Compound & Space group & Theory & Remark & K/μ & Speed of sound (longitudinal) [km/s] & Speed of sound (transverse waves) [km/s] & v_m [km/s] & θ_D [K] & Minimum lattice contribution to the thermal conductivity [W/mK] \\
\hline
La2Rh3Ir2B4 & Fmmm & r2SCAN & metallic, and in good metals electrons carry most of the heat & 1.96 & 5.56 & 3.07 & 3.42 & 418 & 1.1 \\
rhombohedral Y8Ge3PSe4 & R-3m & r2SCAN & metallic, and in good metals electrons carry most of the heat & 1.45 & 5.18 & 3.10 & 3.43 & 351 & 0.75 \\
orthorhombic SrLa5Ag6 & Cmmm & r2SCAN & metallic, and in good metals electrons carry most of the heat & 2.72 & 3.27 & 1.62 & 1.82 & 179 & 0.39 \\
C24H21F2NO3 & P1 & r2SCAN+rVV10 & - & 2.14 & 3.92 & 2.10 & 2.35 & 335 & 1.0 \\
tetragonal Ba2CaLa & P4mm & r2SCAN & metallic, and in good metals electrons carry most of the heat & 1.38 & 2.53 & 1.54 & 1.70 & 134 & 0.22 \\
C16H23N3O6 & P1 & r2SCAN+rVV10 & - & 2.52 & 3.83 & 1.95 & 2.18 & 320 & 1.0 \\
monoclinic SrRh(PO4)2 & C2/m & r2SCAN & - & 1.81 & 5.76 & 3.25 & 3.61 & 461 & 1.3 \\
monoclinic Ta5Pt & C2/m & r2SCAN & metallic, and in good metals electrons carry most of the heat & 2.75 & 4.39 & 2.17 & 2.44 & 280 & 0.72 \\
trigonal TiNbFe4 & P-3m1 & r2SCAN & metallic, and in good metals electrons carry most of the heat & 1.70 & 6.08 & 3.49 & 3.88 & 485 & 1.3 \\
monoclinic potassium yttrium pyrophosphate (KYP2O7) & P21/c & r2SCAN & - & 1.50 & 4.72 & 2.80 & 3.11 & 370 & 0.92 \\
monoclinic Mg3TeSe2 & Cc & r2SCAN+rVV10 & - & 2.94 & 4.38 & 2.12 & 2.38 & 232 & 0.52 \\
Y6AuSe2S3 & C2/m & r2SCAN & metallic, and in good metals electrons carry most of the heat & 1.73 & 4.92 & 2.81 & 3.13 & 328 & 0.73 \\
triclinic ordered BaSe1.5S0.5 & P1 & r2SCAN+rVV10 & - & 2.77 & 3.39 & 1.67 & 1.88 & 176 & 0.37 \\
orthorhombic Fe2CoB2 & Immm & r2SCAN & metallic, and in good metals electrons carry most of the heat & 1.95 & 7.44 & 4.10 & 4.57 & 662 & 2.1 \\
tetragonal Cr4Ga & I4/m & r2SCAN & metallic, and in good metals electrons carry most of the heat & 0.93 & 6.10 & 4.05 & 4.43 & 557 & 1.4 \\
monoclinic Ca2MnGe2 & C2/m & r2SCAN & metallic, and in good metals electrons carry most of the heat & 1.26 & 5.22 & 3.24 & 3.58 & 377 & 0.82 \\